Task: estimate the DFT (LDA) result for the gallium aluminum phosphide GaAlP$_2$ (P3m1) (keeping the GaAlAs$_2$ lattice).
Answer: lowest optical phonon at the zone centre (negative if imaginary) 101.2 cm⁻¹

Q: What does DFT-r2SCAN give for the zirconium tungsten molybdenum nitride Zr$_2$WMoN$_4$ (Cm)?
A: The lattice constant a is 12.71 Å, the lattice constant b is 2.991 Å, the lattice constant c is 5.114 Å, the density is 9.648 g/cm³, the mean distance to the nearest neighbour is 2.205 Å and the β of the conventional cell is 113.4 °.

Q: What does DFT (LDA) give for rock-salt cesium bromide?
A: The theoretical smallest direct gap is 3.941 eV.
Measurements on CsBr (Pm-3m) find a band gap of 7.3 eV.

Q: What does DFT-PBEsol give for TiSiC$_2$ (R3m)?
A: The hole mass (harmonic mean over directions) is 1.355 m_e.

Task: estimate the DFT-r2SCAN result for potassium iodide (Fm-3m).
Answer: shear modulus (Hill average) 6.71 GPa, Young's modulus (Hill average) 17.13 GPa, elastic constant C11 31.48 GPa, elastic constant C12 3.42 GPa and elastic constant C44 3.89 GPa
In the lab, KI (Fm-3m) shows a shear modulus of 6.21 GPa, a Young's modulus of 14 GPa, a C11 of 26.7 GPa (single crystal, 293 K, ultrasonic), a C12 of 4.3 GPa (rocksalt) and a C44 of 3.64 GPa (cubic, single crystal, 300 K).

Q: What does DFT-HSE06 give for Fe2SbTe (P-6m2) (-0.8% uniaxial strain along [0001])?
A: The net magnetic moment is 1.1 μB/atom.

Task: estimate the DFT-PBE result for PtCoOSe (R3m) (biaxially strained by -2.4% in the (10-10) plane).
Answer: lattice constant c 19.52 Å, density 10.37 g/cm³, mean distance to the nearest neighbour 2.051 Å, shortest distance from O to its first shell of neighbours 1.972 Å, longest distance from O to its first shell of neighbours 2.059 Å and strain normal to the (10-10) plane 3.166 %

Q: What does DFT-r2SCAN give for InGaNAs (P3m1) (biaxially strained by +1% in the (11-20) plane)?
A: The lattice constant a is 3.788 Å, the lattice constant c is 6.242 Å, the density is 5.907 g/cm³, the mean distance to the nearest neighbour is 2.144 Å, the shortest distance from As to its first shell of neighbours is 2.390 Å and the longest distance from As to its first shell of neighbours is 2.667 Å.